Simulation summary

When a surface Ti atom (bonded to 5 N, and to O of the adsorbate; 0.1 Å above the adsorbate-free surface's top heavy atom; one of 2 alike) beside intact adsorbed O3 on bare TiN(100) (coverage 0.86 per nm²) is calculated with r²SCAN+rVV10 (remark: at best metastable, as a reacted form is lower), the shortest Ti–N bond length is 2.13 Å, the longest Ti–N bond length is 2.24 Å and the d(Ti–O_ads) is 1.88 Å.